Computed values

Co2Ag3Al3 (Cm) by PBEsol (remark: without LO-TO splitting) → highest optical phonon frequency at Γ 324 1/cm
Y2MnPt3Al4 (P-4m2) by PBEsol (remark: doubtful: it relaxed to a cell whose proportions differ from the given one's by over 8%) → near-Fermi-level density of states (DOS, window half-width ≈ 0.4 eV) 0.634 states/eV per atom, spin polarization near the Fermi level -10.46 %, largest atomic spin magnetic moment 2.715 μ_B
NaSr2Ta3O9 (P-3m1), neutral O vacancy (5-fold site), 30-atom cell by r2SCAN → near-Fermi-level density of states (DOS, window half-width ≈ 0.4 eV) 0.268 states/eV per atom
Fe3 In2 Si3 (P-1) by r2SCAN (remark: doubtful: the gap is so narrow that the bands may be inverted) → average electron effective mass 2.86 mₑ
Y3Rh2Sn (P4/mmm) by mBEEF (remark: doubtful: it includes the strain energy of another functional's geometry) → formation enthalpy -0.86 eV atom⁻¹
Au4 Ca3 (R-3), gallium on the gold site (site 1 of 3), site fraction 1/16 by r2SCAN → near-Fermi-level density of states (DOS, window half-width ≈ 0.4 eV) 0.431 states/eV per atom
V3S4 (trivanadium tetrasulfide) (P63/m), tungsten on the vanadium site, site fraction 1/12 by r2SCAN → energy of substitution 1.27 eV
Ga3 Pd1 Sc4 (Pmm2), neutral scandium-site vacancy (next to 3 Ga and 4 Pd), periodic cell with 32 atoms by HSE03 → near-Fermi-level density of states (DOS, window half-width ≈ 0.4 eV) 0.600 states/eV per atom
TiNi6Ge6 (P6/mmm) by PBEsol → polycrystalline transverse sound velocity 3.055 km/s, Debye temperature (elastic) 434.4 K
corundum-type gallium oxide (11-20), 10.0 Å thick film by HSE06 → ionization potential 8.20 eV
Nb2 Pd1 Se6 (C2/m), neutral selenium-site vacancy (site 1 of 3), periodic cell with 45 atoms by HSE06+D3(BJ) → near-Fermi-level density of states (DOS, window half-width ≈ 0.4 eV) 0.205 states/eV per atom
Ga5 Ni1 Sc6 (010) (Cmmm), 13.9 Å thick film by HSE06 → near-Fermi-level density of states (DOS, window half-width ≈ 0.2 eV) 0.363 states/eV per atom
NbRuP (Pnma) by PET-OMat-S (machine-learned potential) → formation enthalpy -0.82 eV atom⁻¹
Ga4AlP3As2 (Cm), neutral Al-on-As antisite (next to 2 Al and 2 Ga), 30-atom cell by r2SCAN+D3(BJ)-ATM (remark: doubtful: the moment doesn't fit the electron count, so bands are partly filled on this k-mesh) → net spin magnetisation per cell 0.593 μ_B, largest atomic spin magnetic moment 0.089 μ_B
La2 Rh1 Sn4 (110) (Amm2), 4.8 Å thick film by HSE06 (remark: doubtful: it includes the strain energy of another functional's geometry) → specific surface energy 0.92 J/m^2
As2 In3 Sb1 (P-3m1), neutral arsenic antisite on the indium site (next to 6 As), 24-atom supercell, elemental reference states by PBEsol (remark: doubtful) → formation enthalpy 0.45 eV